crystal, symmetry, case, functional, remark, result, experimental value
ZnTe (F-43m) with As on 1.56% of the Te sites (2.8×10²⁰ cm⁻³), -, "periodic array of neutral dopants, at the undoped r2SCAN+rVV10 lattice, no spin-orbit coupling", TASK on r2SCAN geometries, not checked against measurements, Fermi energy measured down from the top of the valence band in the dopant-free host with as many holes and a uniform neutralizing background 0.104 eV, -
amorphous Ga-Zn-O with Ga:Zn = 5:1, -, "O atom (bonded to 3 Ga at 1.81 to 1.93 Å), defect-free, melt-quenched sample 5", r2SCAN with semicore states, such values missed their lab check; a learned potential made the glass, C_Q(¹⁷O) 5.56 MHz, -
amorphous In-Zn-O with In:Zn = 1:5, -, "O atom (bonded to 2 In and 2 Zn; 2.99 Å from the defect) at interstitial H (charge +1; as a hydroxyl; nearest metals Zn at 2.3 Å, Zn at 2.4 Å, Zn at 2.5 Å, Zn at 2.6 Å and Zn at 3.1 Å)", r2SCAN meta-GGA, "not checked against measurements; a learned potential made the glass; without the cell's charged background, about 0.2 eV higher per unit of positive charge; with the core hole its sign may differ", "O 1s binding energy shift without final-state effects, relative to the O average in the defect-free film 0.15 eV; change in the atom's initial-state O 1s binding energy on introducing the defect -0.04 eV", -
zincite (zinc oxide), -, "P incorporated on the O sublattice, net magnetization 1 μB (q = 0), 0 μB (q = -1)", HISS, this method missed its lab check, ε(0/-) − E_v 2.32 eV; E_c − ε(0/-) 1.14 eV, "ZnO (P63mc): defect level above the valence band 130 meV (for P, acceptor, O site)"
amorphous 5:1:3 indium-gallium-zinc oxide, -, "O atom (bonded to 3 In and 1 Zn at 1.99 to 2.35 Å), defect-free, melt-quenched sample 6", LAK on r2SCAN geometries, such values missed their lab check; a learned potential made the glass, C_Q(¹⁷O) 2.80 MHz, -
silicon segregated at the Cu(001)∥TiN(001) coincidence interface, -, "A = 0.83 nm² per solute, coincidence lattice of 13:9 surface meshes, azimuthal rotation 33.7°, TiN strained by 1.5% and 1.5%", r2SCAN meta-GGA, "not checked against measurements; an idealized interface, with no sites tried inside the TiN", free-surface segregation energy of a solute from a substitutional site in bulk Cu to the Cu fracture surface (negative if bound) -0.42 eV, -
interstitial H near the interface of amorphous Y2O3 on amorphous SiO2, -, "3.8 Å into the amorphous Y2O3 from interface 1, bonded to 1 O at charge +2, bonded to 3 Y at charge -1", HSE06 hybrid DFT, one site in one model; its depth differs with its charge; this method missed its lab check; includes rebonding, ΔQ between the relaxed geometries of charge states +1 and -1 8.2 amu^½ Å, -
P solute at a Σ27 [1-10](115) symmetric tilt GB in FCC Cu, -, 1.00 nm² per solute atom, RPBE, the same calculation in r2SCAN missed its lab check, "lowest segregation energy, referenced to a substitutional site in bulk Cu (negative values favour segregation) -0.23 eV", -
"CH2CHCH2(ads) → CH2CCH2(ads) + H(ads) on Si-terminated NiSi2(111), CH3-precovered at 5.2 nm⁻²", -, surface cell area 1.15 nm², optB88-vdW//rev-vdW-DF2, not checked against measurements, energy of reaction with all species adsorbed separately 0.41 eV, -
h-boron nitride, "P6_3/mmc, No. 194", "O-N pair (O(N)–N(B)), at the measured lattice, charge 0, spin 1/2, about Cs symmetry, nucleus: B with 3 N at 1.44 to 1.45 Å, 3.25 Å from the atom with the most spin", r2SCAN on HSE06 geometries, in a test radical the isotropic part was over 25% off the all-electron value, ¹¹B isotropic HFCC -0.05 MHz; ¹¹B anisotropic hyperfine constant b (A∥ = a + 2b) 0.61 MHz, -
amorphous Ga-Zn oxide (Ga:Zn = 1:1), -, "O atom (neighbours Ga at 1.83 Å (which has 4 O), Ga at 1.85 Å (4 O), Zn at 2.05 Å (4 O)), defect-free, quenched sample 3, 1 eV broadening, energy scale calibrated to ZnO's measured peak", r2SCAN with a full core hole, such values missed their lab check; a learned potential made the glass, oxygen K-edge photoabsorption onset (defined by σ reaching 0.25 Mb) 532.69 eV; absorption-weighted mean photon energy ⟨E⟩ at the O K edge from 528 to 548 eV 538.69 eV; position of the only O K-edge absorption peak 535.1 eV, -
amorphous In-Ga oxide (In:Ga = 1:2), -, "O atom (neighbours Ga at 1.84 Å (which has 4 O), In at 2.03 Å (4 O), In at 2.23 Å (4 O); 3.54 Å from the defect) at an O vacancy (charge 0; the missing O was bonded to 1 In and 2 Ga; nearest metals In at 1.6 Å, Ga at 1.7 Å, Ga at 2.4 Å, Ga at 3.2 Å and Ga at 3.7 Å)", r2SCAN meta-GGA, not checked against measurements; a learned potential made the glass; with the core hole its sign may differ, "O 1s binding energy shift without final-state effects, relative to the O average in the defect-free film 0.21 eV; change in the atom's initial-state O 1s binding energy on introducing the defect -0.46 eV", -
reaction AlH(Me-amd)* → AlH* + Me-amd* on Al-terminated NiAl(100), -, "Me-amd: N,N'-dimethylacetamidinate", harmonic transition-state theory on RPBE//rev-vdW-DF2, -, "log10 of the forward rate constant in s⁻¹ at 200 °C 8.9; log10 of the forward rate constant in s⁻¹ at 300 °C 9.8; log10 of the forward rate constant in s⁻¹ at 400 °C 10.5; common logarithm of the rate constant of the back reaction in s⁻¹ per site, at 300 °C and unit coverages 5.3", -
gas-phase addition Mo((CH3)3CN)2Cl2 + NH3 → Mo((CH3)3CNH)((CH3)3CN)(NH2)Cl2, -, -, transition-state theory with Eckart tunneling on ωB97M-V//ωB97X-D3(BJ), not checked against measurements; may be far slower at low pressure, log10 of the reaction efficiency k/k_coll at 100 °C in the high-pressure limit -16.0; log10 of the reaction efficiency k/k_coll at 200 °C in the high-pressure limit -13.9; log10 of the reaction efficiency k/k_coll at 300 °C in the high-pressure limit -12.4; log10 of the reaction efficiency k/k_coll at 400 °C in the high-pressure limit -11.3, -
the reaction Rh(chd)* + O* → Rh(cyclo[CH2CHCHCHCHCH])* + OH* on Rh(211), -, "chd: 1,3-cyclohexadiene", harmonic transition-state theory on RPBE//rev-vdW-DF2, "an adsorbate's ring lies on the surface, and has nearly left its metal", "common logarithm of the rate constant of the back reaction in s⁻¹ per site, at 300 °C and unit coverages 1.0", -
β-ZrF4(-111), -, "reaction Zr(NMe2)3* + F* + HNMe2(g) → Zr(NMe2)4* + HF(g) at a top Zr atom (originally bonded to 6 F), 1.80 nm² cell", r2SCAN+rVV10, not checked against measurements; a state may be metastable, ligand uptake energy (negative = exothermic) 1.38 eV, -
low-density non-crystalline InGaZnO4 (mass density 5.24 g/cm³), -, nearest metal to an H on metal at an O vacancy holding one H (charge -1; with two electrons trapped on metals), HSE06 ΔSCF on r2SCAN geometries, "not checked against measurements; a learned potential made the glass; without the cell's charged background, about 0.2 eV higher per unit of positive charge; some sites may ionize in a larger cell; most sites are probably less stable than at charge +1", "Zn 2p BE shift vs. the defect-free film's Zn mean (average of 12 Zn sites) -0.11 eV; lowest Zn 2p chemical shift from the mean zinc binding energy in the defect-free film (12 sites where the atom is zinc) -0.63 eV; Zn 2p chemical shift with respect to the average Zn 2p binding energy in the defect-free film, highest of 12 sites where that atom is zinc 0.55 eV; Zn 2p XPS binding energy shift from the zinc average of the defect-free film, mean of the 3 sites coordinated to 2 O and 1 H 0.08 eV; Zn 2p XPS binding energy shift from the zinc average of the defect-free film, mean of the 9 sites coordinated to 3 O and 1 H -0.17 eV", -
amorphous SiO2 with a free OH surface concentration of 1.4 × 10¹⁴ cm⁻², -, "one impact of a neutral 25 eV Kr atom, incident along the normal, aimed at a point 0.1 Å from the highest Si atom, on a line that passes 1.28 Å from O at the top and 1.96 Å from H 0.1 Å above the top, slab at 0 K", PBEsol on r2SCAN geometries, "not checked against measurements; one trajectory, not a mean; a learned potential made the glass", "post-impact energy of the relaxed slab and all species leaving it, kinetic energy excluded, with respect to the original slab and the isolated projectile 3.41 eV", -
VN (vanadium nitride), "P-6m2, No. 187", "Na incorporated on the vanadium sublattice, element-rich limits at μ_i = μ_i(pure element) or where a vacancy formation energy reaches zero, other compounds neglected", PBEsol on r2SCAN geometries, not checked against measurements; a structure wasn't relaxed in its final electronic state, "Na impurity formation energy in the V-rich limit, referenced to bulk Na 5.66 eV; Na impurity formation energy in the N-rich limit, referenced to bulk Na 2.90 eV", -
SiO2 on the polar faces of 4H-SiC (model 4), -, added F atom (bonded to 1 H at 0.94 Å; 2.2 Å into the amorphous SiO2 from the interface at the Si face (0001) of 4H-SiC) at a regular C-C bond with added 2 F (charge +1; spin moment 1 μB; 0.1 Å into the 4H-SiC from the interface at the Si face (0001) of 4H-SiC) in a stack, HSE06 hybrid DFT, "one small model of the interface; the passivant doesn't stay bonded at the defect; a bond of the stack has broken; the named bond stays whole, and another breaks", ground-state IAO charge of F -0.50 e, -
amorphous In2O3, -, "O atom (neighbours In at 2.11 Å (which has 6 O), In at 2.21 Å (5 O), In at 2.29 Å (5 O), In at 2.38 Å (4 O); 2.97 Å from the defect) at an O vacancy holding one H (charge -1; as H on metal; the missing O was bonded to 4 In; nearest metals In at 1.9 Å, In at 2.2 Å, In at 2.4 Å, In at 2.4 Å and In at 3.4 Å)", HSE06 on r2SCAN geometries, "such values missed their lab check; a learned potential made the glass; it may ionize in a larger cell; metals trap two of the electrons, and in HSE06 such forms are almost never as stable as charge +1; includes a lasting rearrangement of the glass", C_Q(¹⁷O) 2.08 MHz; η (EFG) 0.34, -
reaction Ta(HN(CH3)2)(N(CH3)2)4(NH)* → Ta(N(CH3)2)4(NH)* + HN(CH3)2* on N-terminated ε-TaN(10-11), -, -, harmonic transition-state theory on RPBE//rev-vdW-DF2, -, "log10 of the forward rate constant in s⁻¹ at 200 °C 13.0; log10 of the forward rate constant in s⁻¹ at 300 °C 13.1; log10 of the forward rate constant in s⁻¹ at 400 °C 13.1; common logarithm of the rate constant of the back reaction in s⁻¹ per site, at 300 °C and unit coverages -13.9", -
reaction Ir(acac)3(g) + 9/2 O2(g) → Ir(s) + 15 CO(g) + 21/2 H2(g), -, acac: acetylacetonate, ωB97M-V with measured sublimation enthalpies, this method missed its lab check, Δ_rH(298 K) -5.14 eV, -
one F atom on free-standing graphene with a divacancy whose 4 rim atoms are replaced by O, -, -, transition-state theory on r2SCAN+rVV10, "not checked against measurements; the atom probably desorbs more easily than it passes; rough, by a factor of ten or more; no tunnelling", "base-10 logarithm of the through-sheet barrier-crossing rate in s⁻¹ (from the landing position, 25 °C) -61.4; log10(A / s⁻¹) for passage through the sheet from the landing site at 25 °C 12.9; base-10 logarithm of the through-sheet barrier-crossing rate in s⁻¹ (from the landing position, 400 °C) -20.0; log10(A / s⁻¹) for passage through the sheet from the landing site at 400 °C 12.9", -
bilayer of GaSe-type GaInSe2 (Se-Ga-In-Se from the bottom) on GaSe-type GaInSe2 (Se-In-Ga-Se from the bottom) in AbbA BaaB stacking, -, "sites labeled bottom to top, uppercase for anions and lowercase for cations", optB86b-vdW, not checked against measurements, E_v vs. top-surface vacuum level -5.878 eV; CBM energy referenced to the top-surface vacuum level -4.819 eV, -
product complex for the gas-phase abstraction reaction Ti(CH3)Cl3 + SiCl3 → Ti(CH3)Cl2 + SiCl4, -, multiplicity = 2, ωB97X-D3(BJ), -, d(Ti–Cl) for the bond broken by the reaction 4.49 angstrom; MBO of the Ti–Cl bond that breaks in the reaction 0.00; Si-Cl bond distance (bond that forms during the reaction) 2.00 angstrom; Mayer bond order (MBO) of the Si–Cl bond created during the reaction 1.33, -
"Ru antisite (Al site, 2.1 Å below the surface) in Al/Ru-terminated RuAl(110)", -, -, RPBE on rescaled rev-vdW-DF2 geometries, "the same calculation in rev-vdW-DF2 missed its lab check on pure metals; magnetic, but relaxed without spin; reference state: magnetic, but relaxed without spin", E_segr from a like site at 4.2 Å depth to this site (negative if exothermic) 0.00 eV, -
one additional O atom incorporated in an amorphous Zr41Si11N48 matrix, -, "averaged over cells, excluding ZPE", r2SCAN meta-GGA, not checked against measurements; leaves out a cell with no converged saddle; for H in metallic glasses such barriers are mostly above the measured ones; a learned potential made the glass, activation energy for permeation per atom relative to triplet O2 gas -2.51 eV, -
individual Sb adatom at the Ti(0001) B-step with triangular microfacets, -, -, transition-state theory on r2SCAN+rVV10 with PBEsol's prefactor, "this method missed its lab check on barriers; the prefactor is assumed, and may be tenfold off; only a scale, as the barrier is under 3 kT", exchange rate per path for step descent at 400 °C 1e+11 s⁻¹, -
amorphous In-Zn-O with In:Zn = 1:3, -, "O atom (bonded to 4 Zn; 3.66 Å from the defect) at an O vacancy holding two H (charge +2; as one H on metal and a hydroxyl; the missing O was bonded to 1 In and 3 Zn; nearest metals In at 1.9 Å, Zn at 2.2 Å, Zn at 2.2 Å, Zn at 2.3 Å and In at 3.3 Å)", r2SCAN meta-GGA, such values missed their lab check; a learned potential made the glass, C_Q(¹⁷O) 1.48 MHz; η (EFG) 0.51, -
monoclinic HfO2, P21/c, "W on Hf's site next to interstitial H, net spin 2 μB at charge +1 and 1 μB at charge 0, in a metastable form at charge +1", DD-r2SCAN, the host also self-traps holes; such values missed their lab check, "E_em for hole capture at q = 0 (vertical, if radiative) 0.85 eV; vertical photoionisation energy for hole release from charge state +1 6.39 eV", -
bare Al(111) surface, -, "Ga atom (in C2H6Ga; bonded to 2 C, and to 3 Al of the surface) of the adsorbed product of the step GaMe3 → GaMe2* + Me*, adsorbed at an areal density of 0.91/nm²", RPBE ΔSCF on r2SCAN+rVV10 geometries, not checked against measurements; the product may have lower forms, work-function-corrected Ga 2p3/2 core-level shift relative to Ga bonded to 3 C in gaseous GaMe3 (adsorbate-free surface Φ added) -2.79 eV, -